SnSi5C6 (P-4m2, No. 115)
functional: DFT-PBEsol
arithmetic mean of the Voigt and Reuss shear moduli: 159.5 GPa
E_Hill: 379.6 GPa
elastic modulus C11: 456.4 GPa
elastic modulus C12: 27.99 GPa
elastic modulus C13: 130.9 GPa

Al3As2Sb (P-3m1, No. 164)
functional: PET-OMat-S (machine-learned potential)
arithmetic mean of the Voigt and Reuss shear moduli: 33.67 GPa
E_Hill: 87.07 GPa
elastic modulus C11: 125.8 GPa
elastic modulus C12: 52.32 GPa
elastic modulus C13: 39.16 GPa
elastic modulus C33: 119.7 GPa

HfMnC (hafnium manganese carbide) (P-62m, No. 189)
functional: PET-OMat-S (machine-learned potential)
arithmetic mean of the Voigt and Reuss shear moduli: 162.0 GPa
E_Hill: 400.1 GPa
elastic modulus C11: 465.6 GPa
elastic modulus C12: 156.5 GPa
elastic modulus C13: 148.7 GPa
elastic modulus C33: 427.0 GPa

Ba2MgCd4Al3 intermetallic (P-4m2, No. 115)
functional: MACE-MPA-0 (machine-learned potential)
arithmetic mean of the Voigt and Reuss shear moduli: 19.21 GPa
E_Hill: 48.33 GPa
elastic modulus C11: 58.15 GPa
elastic modulus C12: 13.44 GPa
elastic modulus C13: 27.23 GPa
elastic modulus C33: 47.14 GPa

Rb5AgO2Te (P4/mmm, No. 123), using the Cs5AgO2Te cell parameters
functional: DFT (r2SCAN)
arithmetic mean of the Voigt and Reuss shear moduli: 7.03 GPa
E_Hill: 17.22 GPa
elastic modulus C11: 19.07 GPa
elastic modulus C12: 3.16 GPa
elastic modulus C13: 6.43 GPa

SrCuIn3 (I4mm)
functional: SevenNet-0 (machine-learned potential)
arithmetic mean of the Voigt and Reuss shear moduli: 10.08 GPa
E_Hill: 27.93 GPa
elastic modulus C11: 55.81 GPa
elastic modulus C12: 31.27 GPa
elastic modulus C13: 35.95 GPa
elastic modulus C33: 48.85 GPa

Na3Sr3Sb2Bi (P-62m)
functional: PET-OMat-S (machine-learned potential)
arithmetic mean of the Voigt and Reuss shear moduli: 16.90 GPa
E_Hill: 42.03 GPa
elastic modulus C11: 42.95 GPa
elastic modulus C12: 18.54 GPa
elastic modulus C13: 16.40 GPa
elastic modulus C33: 58.95 GPa

La4AsTe3 (R-3m)
functional: PET-OMat-S (machine-learned potential)
arithmetic mean of the Voigt and Reuss shear moduli: 25.76 GPa
E_Hill: 66.90 GPa
elastic modulus C11: 88.34 GPa
elastic modulus C12: 30.54 GPa
elastic modulus C13: 46.63 GPa
elastic modulus C33: 74.30 GPa